Simulation summary

Co in an interstitial position in ordered Ga0.25Al0.75P in P-43m, No. 215 (an ordered alloy) was studied in r²SCAN with HSE06 band edges (remark: a lower state may be missing; less sure for a partly filled d or f shell), where its E(1+/0) - E_VBM equals 1.70 eV, its E_CBM - E(1+/0) equals 0.61 eV, its E(0/1−) - E_VBM equals 2.01 eV and its E_CBM - E(0/1−) equals 0.30 eV. polar orthorhombic (Pca21) Hf0.5Zr0.5O2 with La on 3.12% of the cation sites, Gd on 3.12% of the cation sites and compensating vacancies on 1.56% of the O sites (stress-free, one quasi-random Hf15Zr15LaGdO63 cell, uniform polarization reversal through the tetragonal structure) was studied in r2SCAN (remark: the same calculation in r2SCAN+rVV10 missed its lab check; real films switch at far lower fields), where its intrinsic Ec from the steepest slope of the path (forward) equals 10.2 MV/cm and its theoretical intrinsic coercivity from the steepest slope of the polarization-reversal path, backward equals 7.1 MV/cm. A Zr atom (in C6H18N3O3Zr; bonded to 3 N, and to 2 O of the surface) of the adsorbed product of the step O-Zr(NMe2)3* + O3 → O-Zr(NMe2)2(NMeCH2-OOOH)* (earlier: Zr(NMe2)4 binds at O-H and loses NMe2 as HNMe2) on α-cristobalite SiO2(101) with 4.9 single silanols per nm² (coverage 0.61 per nm²) was studied in r²SCAN on r²SCAN+rVV10 geometries (remark: the product may have lower forms), where its atoms-in-molecules (AIM) charge on Zr in the ground state equals 2.48 e, its net Bader charge of the core-ionized zirconium atom, core-hole charge included equals 2.42 e and its increase in the adsorbate's Bader electron population with the core hole (an overestimate of the charge transfer) equals 0.24. Within transition-state theory on RPBE with r²SCAN+rVV10's prefactor, an isolated Zr adatom at the B-type step (triangular microfacet) on Cu(111) (remark: the same calculation in r2SCAN+rVV10 missed its lab check on barriers; the adatom is metastable, as it's lower once it enters or rearranges the surface; only a scale, as the barrier is under 3 kT) is found to have a k_terrace per path for hopping (T = 25 °C) of 6.2e+11 s⁻¹, a k_terrace per path for hopping (T = 100 °C) of 7.8e+11 s⁻¹, a k_terrace per path for hopping (T = 250 °C) of 1e+12 s⁻¹ and a k_terrace per path for hopping (T = 400 °C) of 1.2e+12 s⁻¹.